First-principles data

Compound  Symmetry  Functional  Lowest principal value of ρ_e-ph at room temperature from the r2SCAN functional [μΩ·cm]  Ratio of the largest to the smallest principal resistivity calculated with r2SCAN  Ziman resistivity ρ_e-ph at T = 77 K (r²SCAN) [μΩ·cm]  Phonon-limited temperature coefficient of resistivity α (r2SCAN, 300 K) [% per K]  Drude relaxation time at room temperature [fs]  Plasma energy ħω_p (r2SCAN) [eV]
ScNi  Pm-3m, No. 221  DFT (r2SCAN)  8.32  1  1.43  0.36  13.5  6.60